Simulation summary

zinc-blende GeSi (F-43m), Be on Si's site, ordered model, charge -2, no free-carrier scattering, 1e20 defects/cm³, 300 K, relaxation-time approximation by HSE06 (partly with r2SCAN force constants) + T-matrix and Boltzmann transport (remark: the same calculation in r2SCAN missed its lab check on dopants that give free carriers; the change in the bonds probably reaches beyond the atoms calculated; the real, disordered material conducts heat much less well) → frequency below which phonons contribute 50% of κ_L 1.9 THz, mean free path below which phonons carry 50% of the heat 900 nm
4H-SiC, iron interstitial, total spin moment of 0 μB in the +2 charge state and 1 μB in the +1 charge state, with a metastable structure in the +1 charge state by DD-r2SCAN (remark: a lower electronic state was found; such values missed their lab check) → reorganisation energy λ for q = +2, starting at the q = +1 equilibrium geometry 0.44 eV, HR factor, q = +2, starting at the q = +1 geometry 6.2, ħω_eff, charge state q = +2, along the +2/+1 configuration coordinate 64 meV, reorganisation energy λ for q = +1, starting at the q = +2 equilibrium geometry 0.41 eV, HR factor, q = +1, starting at the q = +2 geometry 6.0, ħω_eff, charge state q = +1, along the +2/+1 configuration coordinate 61 meV
gas-phase dissociation iPrCpH⁺ → C8H11⁺ (SMILES C[C](C)C1=CC=CC1) + H, parent molecule: 1-isopropylcyclopentadiene by ωB97M-V//ωB97X-D3(BJ) (remark: not checked against measurements) → ΔE_diss(0 K) 1.80 eV
TiN(100) (clean surface), inhibitor layer of 1-hexyne (bound by BuCCH → C6H9* + ½ H2), cell footprint 1.78 nm² by r2SCAN+rVV10 (remark: this method missed its lab check on layers' densities and losses; its electronic state is in doubt) → coverage-dependent reaction energy per added molecule (0 to 0.6 molecules per nm²) -0.82 eV, coverage-dependent reaction energy per added molecule (0.6 to 1.1 molecules per nm²) -0.93 eV, coverage-dependent reaction energy per added molecule (1.1 to 1.7 molecules per nm²) -0.89 eV, coverage-dependent reaction energy per added molecule (1.7 to 2.2 molecules per nm²) -0.99 eV, coverage-dependent reaction energy per added molecule (2.2 to 3.4 molecules per nm²) -0.88 eV, coverage-dependent reaction energy per added molecule (3.4 to 3.9 molecules per nm²) -0.40 eV
Nb (#229), cleavage fracture on (100) planes by r²SCAN (remark: this method missed its lab check; leaves out plastic flow and lattice trapping) → minimum Griffith mode-I fracture toughness over crack-front directions 0.64 MPa m^0.5, Griffith fracture toughness K_Ic (max. over crack front orientations) 0.66 MPa m^0.5
tetragonal (P42/nmc) Hf0.5Zr0.5O2 with Mo on 12.5% of the cation sites and compensating vacancies on 6.25% of the cation sites, stress-free, one quasi-random Zr14Hf12Mo4O64 cell by DFT-LDA (remark: the same calculation in r2SCAN+rVV10 missed its lab check; the tetragonal cell is distorted, and is tetragonal only on average) → mean static k value at fixed strain 32.4, minimum principal value of the static relative permittivity tensor at fixed strain 25.9, median principal value of the static relative permittivity tensor, constant strain 31.7, highest principal static relative permittivity at constant strain 39.5
a free-standing (110) film of 8 cation layers cut from polar orthorhombic (Pca21) HfO2, polar axis c, with 1 HF taken up on each face per 36 Å² cell by r2SCAN+rVV10 (remark: the same calculation in HSE06 missed its lab check; sensitive to the arrangement of H; the k-mesh can miss a band edge) → ionisation potential from the bulk valence band maximum averaged over the two faces 7.65 eV
the reaction CHCO* → CHC* + O* on W(110) by non-spin-polarized r2SCAN+rVV10//rev-vdW-DF2 in VASP (remark: the same calculation in rev-vdW-DF2 missed its lab check; these minima needn't be the lowest) → forward energy barrier measured from the nearest reactant-side minimum along the reaction path 0.024 eV, reverse activation barrier from the local minimum immediately after the transition state 2.915 eV
non-crystalline LaAlO3, reaction La-O + HF → La-F + H-O of one molecule with one La-O bond, at one typical 2.5 Å bond of the attacked LaO8 unit, leaving-group O attached to 1 Al and 3 La, its other bonds at 92°, 98° and 104° to this one by PBE0-D3(BJ) on r2SCAN+rVV10 geometries (remark: a learned potential made the glass; the molecule falls apart with no barrier) → computed cell bandgap at the Γ point after the reaction 6.02 eV
the aqueous equilibrium [SiF(OH)4]⁻ ⇌ [SiO2F(OH)]²⁻ + H2O + H⁺ by LC-ωPBE-D3(BJ)/SMD//B3LYP-D4 with no outer waters and a literature proton hydration energy (remark: the same calculation in ωB97M-V/SMD missed its lab check; the method's mean absolute error on like measurements is 4.1 log units) → −log K_a at 25 °C 23.8
reaction Al(C2H5)(Cp)* → Al(C2H5)* + (Cp)* on Al/Ni-terminated NiAl(110) by RPBE//rev-vdW-DF2 (remark: this method puts whole depositions too far uphill) → Δ_rE for separately adsorbed species 0.07 eV
Ni1 Si1 (#62), sulfur trapped by the silicon vacancy by r²SCAN (remark: not checked against measurements) → log₁₀(N_vac/N_host) for a trapped S fraction of 0.5 at T = 100 °C -56.5, log₁₀(N_vac/N_host) for a trapped S fraction of 0.5 at T = 400 °C -31.5, log₁₀(N_vac/N_host) for a trapped S fraction of 0.5 at T = 800 °C -19.9